AgAuAl2 (space group P4mm) / AM05 (remark: doubtful: it includes the strain energy of another functional's geometry) / energy of mixing from AuAl and AgAl in the P4/nmm structure 4.839 meV/atom